DFT (r2SCAN) gives the (100) face of ZrO₂ (P4₂/nmc, tetragonal) (tetragonal structure, 18.0 Å slab, relaxed in the 1×1 cell, cut between atomic planes 1.80 Å apart, with Zr and O outermost on both sides, for the O atom 1.83 Å below the outermost atom) (remark: may depend on the slab's thickness) an outward displacement from the bulk site of 0.14 Å, a lateral displacement from the bulk site of 0.55 Å, a Bader charge of -1.30 e and a shortest O-Zr distance of 2.023 Å.
RPBE//rev-vdW-DF2 predicts that SiI₂CH₃ adspecies on the Si termination of Mo₅Si₃(110) (remark: the same calculation in rev-vdW-DF2 missed its lab check; some starts fell apart, so it may be short-lived) has a formation energy (against CH4(g), SiH4(g), HI(g) and H2(g)) of -1.10 eV.
DFT (r2SCAN) predicts that an NbOI2-type monolayer of NbOClBr (Cl above, Br below) (relaxed from a polar start) (remark: not checked against measurements) has a lattice constant along the metal-oxygen chain axis of 3.883 Å, a lattice constant along the halogen-bridged axis of 6.880 Å, a thickness between its outer atomic planes of 4.05 Å, a metal dimerization (long minus short metal-metal distance across the halogen bridges) of 0.928 Å, an in-plane 2D polarization of 151 pC/m and an electrostatic potential step (vacuum above minus below) of -0.438 V.
PBEsol with a finer k-mesh on r2SCAN+rVV10 geometries gives an orthorhombic (Pca2_1) Hf₀.₅Zr₀.₅O₂(001) ferroelectric capacitor with O-terminated IrO₂(100) electrodes at zero bias (8 cation planes thick, ordered alloy, rutile IrO2 strained to fit the film, abrupt single-domain model, polarization counted from cubic fluorite, with 1/2 O added for each outermost cation at its top interface, polarized toward the top interface, reached by spontaneous reversal from the opposite polarity) (remark: the same calculation in HSE06 missed its lab check) an electron barrier (interface that the polarization points away from) of 3.18 eV, an electron barrier (interface that the polarization points toward) of 2.27 eV, a hole barrier (interface that the polarization points away from) of 0.85 eV and a hole barrier (interface that the polarization points toward) of 1.76 eV.
harmonic transition-state theory on r2SCAN+rVV10//rev-vdW-DF2 gives Cl transfer from AlCpCl2* to the surface, AlCpCl2* → AlCpCl* + Cl*, on RhAl(110), Al/Rh-terminated (remark: the same calculation in rev-vdW-DF2 missed its lab check on barriers; an adsorbate's ring lies on the surface, and has nearly left its metal) a log10 of the forward rate constant in s⁻¹ (200 °C) of 10.1, a log10 of the forward rate constant in s⁻¹ (300 °C) of 10.5, a log10 of the forward rate constant in s⁻¹ (400 °C) of 10.8 and a log10 of the backward rate constant in s⁻¹ (300 °C, per site at unit coverages) of 9.2.
DFT-PBEsol gives the band of the torsion of CH3 bonded to Si (mixed with the skeletal bend at OH bonded to two Al; skeletal bend at Al bonded to six O; 4 modes per cell) at the reacting site before the step O-SiMe3* + Al2Me6 → O-Al2Me5* + SiMe4 (earlier: SiMe3(NMe2) binds at O-H and loses NMe2 as HNMe2) on hydroxylated α-Al2O3(0001), with 15.3 bridging OH per nm² (1.4 nm² cell) (remark: such values missed their lab check in r2SCAN+rVV10; less sure, as it couples to atoms that were held) a harmonic wavenumber (intensity-weighted mean) of 328 cm-1.
transition-state theory on rev-vdW-DF2//r2SCAN+rVV10 gives the reaction O-GaEt2* + N2H4 → O-GaEt(NHNH2)* + C2H6 (co-reactant's ligand exchange; following O-H* + GaEt3 → O-GaEt2* + C2H6; the grafted Ga is bonded to one O and one OH of the surface) on α-cristobalite SiO₂(101) surface with 4.9 single silanol groups/nm² (1.63 nm² supercell) (remark: r2SCAN+rVV10 missed its lab check on barriers) a log10 of the rate constant of crossing the barrier in s⁻¹ (from the adsorbed state, 100 °C) of -1.0, a log10 of the rate constant of crossing the barrier in s⁻¹ (from the adsorbed state, 200 °C) of 1.9, a log10 of the rate constant of crossing the barrier in s⁻¹ (from the adsorbed state, 300 °C) of 3.8 and a log10 of the rate constant of crossing the barrier in s⁻¹ (from the adsorbed state, 400 °C) of 5.2.
DFT (r2SCAN) gives an O atom (bonded to 4 In at 2.14 to 2.26 Å) in amorphous ternary oxide containing indium and zinc in a mole ratio of 5 to 1 (quenched structure 6, no defects) (remark: such values missed their lab check; a learned potential made the glass) a quadrupole coupling C_Q of ¹⁷O of 2.53 MHz and a field-gradient asymmetry η of 0.67.
hybrid DFT (HSE06) predicts that interstitial H near the interface of SiO2 on relaxed Si0.25Ge0.75(001) (5.7 Å deep in the amorphous SiO₂ measured from interface #2, number of bonds: 1 to O for charge +1 e, 1 to Si for charge -1 e) (remark: one site in one model; its depth differs with its charge) has a net spin moment (charge state -1) of 0.00 μB, a length of the H atom's shortest bond, to Si (charge state -1) of 1.496 Å and an intrinsic atomic orbital (IAO) charge of the H atom (charge state -1) of -0.25 e.
collision-limit rate theory on ωB97M-V//ωB97X-D3(BJ) predicts that the gas-phase ligand exchange ScCp2Cl + AlH3 → ScHCpCl + AlH2Cp (remark: not checked against measurements; no saddle was found, and the real rate may be far lower; the pair may be trapped as a complex) has a log10 of an upper bound on the rate constant in cm³ molecule⁻¹ s⁻¹ (100 °C, high-pressure limit) of -25.7, a log10 of an upper bound on the rate constant in cm³ molecule⁻¹ s⁻¹ (200 °C, high-pressure limit) of -21.8, a log10 of an upper bound on the rate constant in cm³ molecule⁻¹ s⁻¹ (300 °C, high-pressure limit) of -19.2 and a log10 of an upper bound on the rate constant in cm³ molecule⁻¹ s⁻¹ (400 °C, high-pressure limit) of -17.4.
HISS gives H_i in a-Sn-Zn-O (Sn:Zn = 1:2) (averaged over samples) (remark: a learned potential made the glass; the activation energy is too high, to judge by measurements on In-Ga-Zn oxides) a long-range migration barrier from the deepest site (charge +1) of 1.42 eV.
HSE06-D3(BJ)//r2SCAN+rVV10 with a ωB97M-V cluster correction predicts that the reaction Si-H* + Sn(iPr)(NMe2)3 → Si-Sn(iPr)(NMe2)2* + HNMe2 (ligand exchange on a hydrogen-ended surface) on Si(100)-(2×1):H (one H per dimer atom) (1.18 nm² supercell) (remark: not checked against measurements; includes a rearrangement after desorption) has a desorption energy of the gaseous product of -0.46 eV.
HSE06 on r2SCAN geometries gives GaSb (F-43m) with a substitutional magnesium concentration of 1.1×10²¹ cm⁻³ (6.25% of the gallium sublattice) (periodically repeated neutral impurity, at the pure host's r2SCAN+rVV10 lattice constants, SOC not included) (remark: not checked against measurements) a shift of the valence band edge on doping (aligned at the host's cores) of 0.090 eV, a spectral weight kept by the valence band edge of 98 %, a share of the valence band edge on Mg of 0.5 %, a shift of the conduction band edge on doping (aligned at the host's cores) of 0.139 eV, a spectral weight kept by the conduction band edge of 86 % and a share of the conduction band edge on Mg of 0.2 %.
RPBE//rev-vdW-DF2 gives the reaction Rh(cod)(Cp)* → Rh(cod)* + (Cp)* on Rh(211) precovered with 7.9 NH per nm² (1.78 nm² cell, cod: 1,5-cyclooctadiene) an energy of the transition state relative to the gas-phase reactant of 4.05 eV.
HSE06 on r2SCAN geometries predicts that the metal atom (of those within 4 Å) whose 1s level changes most at an O vacancy (charge +2) in amorphous InGaZnO₄ cooled from the melt at 3 K/ps (remark: such values missed their lab check, which had only other elements; a learned potential made the glass; some sites include a lasting rearrangement of the glass) has a size of the quadrupole coupling C_Q of ¹¹⁵In (mean over 15 sites where that is In) of 282 MHz, a size of the quadrupole coupling C_Q of ¹¹⁵In (lowest of 15 sites where that is In) of 101 MHz, a size of the quadrupole coupling C_Q of ¹¹⁵In (highest of 15 sites where that is In) of 502 MHz, a scatter (1σ) of the size of the quadrupole coupling C_Q of ¹¹⁵In (over 15 sites where that is In) of 120 MHz, a size of the quadrupole coupling C_Q of ¹¹⁵In (mean over the 5 sites where it's bonded to 4 O) of 299 MHz and a size of the quadrupole coupling C_Q of ¹¹⁵In (mean over the 7 sites where it's bonded to 5 O) of 288 MHz.
PBEsol ΔSCF on r2SCAN+rVV10 geometries gives a C atom (bonded to O and Co; one of 2 alike) of intact adsorbed dicobalt hexacarbonyl tert-butylacetylene on clean Cu(111) surface (0.67 nm⁻² coverage) (remark: not checked against measurements; partly dissociated, with a bond stretched by over 18%) a core-level C 1s binding-energy shift (relative to C bonded to O and Co in gaseous CCTBA, a mean over 6 such atoms, after adding the adsorbate-free surface's work function) of -2.17 eV.
rev-vdW-DF2 predicts that an ordered monolayer of the thiol C12H26S (R-SH → RS* + ½ H2, R = dodecyl) on bare β-Mo2N(001) (remark: not checked against measurements; r2SCAN+rVV10's magnetism here may be an artefact; the uncoated surface has a lower, rebuilt form; a small difference, which magnifies errors) has a reaction energy per added molecule (on going from 3.69 to 5.54 per nm², negative if favourable) of -2.7 eV.
DD-r2SCAN gives B on Si's site next to Ti on Si's site in beta-Si3N4 (P63/m) (in its lowest form at each charge) (remark: not checked against measurements) a relaxation volume (charge 0) of 0.0 Å³.
DFT (LDA) predicts that a bilayer of α-In2Se3-type Al2Se3 (fourfold side down) on α-In2Se3-type Al2Se3 (fourfold side up) sliding from AcBbA BaAcB to AcBbA CbBaC stacking (stacking listed bottom to top, anions in uppercase) (remark: not checked against measurements; a change to the β form may be easier than sliding) has a sliding barrier (out of AcBbA CbBaC stacking) of 13.49 meV per unit cell, a sliding barrier per area (out of AcBbA CbBaC stacking) of 1.130 meV/Å² and a sliding barrier (out of AcBbA BaAcB stacking) of 12.28 meV per unit cell.
r2SCAN on HSE06 geometries predicts that the complex formed by Si-site P and a C-on-Si antisite (P_Si–C_Si) in 4H-SiC (4H polytype, charge 0, spin 1/2, on the quasi-cubic site of Si and the quasi-cubic site of Si, about C1 symmetry, nucleus: P with 4 C at 1.71 to 1.84 Å, part of the defect, 3.53 Å from the atom with the most spin) (remark: this charge is never the stable one; the isotropic part lacks core polarization) has an isotropic ³¹P hyperfine coupling a of -8.26 MHz and an axial ³¹P hyperfine coupling b (A∥ = a + 2b) of -0.62 MHz.
hybrid DFT (HSE06) predicts that the complex formed by a Mg substitutional and a Ge substitutional (Mg_C–Ge_C) in cubic diamond (C) (total spin moment of 1 μB in the +1 charge state and 0 μB in the 0 charge state) (remark: it has rearranged away from the named sites; such barriers missed their lab check, and real ones can be far lower) has a Marcus capture barrier (hole capture at charge 0) of 0.17 eV.
ωB97M-V/SMD//B3LYP-D4 gives the second intermediate in the aqueous oxidation of the Ge-Si bond of GeH(OH)2-SiH3 (a cluster model of SiGe) by H2O2 with HF (3 further explicit waters, etchant at 1 mol/L, its parts already together, multistep oxidation; at this point: with the bond broken and nothing in its place) an intrinsic atomic orbital charge on the central Ge of 0.47 e and an intrinsic atomic orbital charge on the leaving Si of 1.07 e.
HISS predicts that an In dangling bond (backed by two As and one O) near the interface of HfO2 on In-terminated InAs(001) (0.3 Å into the InAs from interface 1, the upper cation-terminated (001) face of InAs against HfO2, total charge 0, reaction: among the atoms of In• + HF, a step that breaks As-In and F-H and forms As-H) (remark: one path at one site in one model; the start was held apart, and is no minimum; the path dips below its start; not checked against measurements) has a reaction energy (final less initial state) of -0.49 eV.
r2SCAN molecular dynamics gives the recoil ejection of F from the surface of initially adsorbate-free Mo(110) slab with F added at an areal density of 4.8 nm⁻² (outward normal impulse on an outermost fluorine atom bound to the surface via 3 molybdenum neighbors, recoil energy 5.613 eV, one trajectory in a 0.84 nm² simulation cell at 0 K) (remark: the fragment may still share charge with the slab where its flight was stopped) a greatest force pulling the F back of 2.67 eV/Å, a rise of the F at the greatest force of 0.80 Å, an angle of its flight from the normal (as the F comes clear) of 4 degrees, a kinetic energy of its lateral motion (as the F comes clear) of 0.00 eV, a kinetic energy of the slab (as the F comes clear) of 0.11 eV and a largest displacement in the slab (as the F comes clear) of 0.13 Å.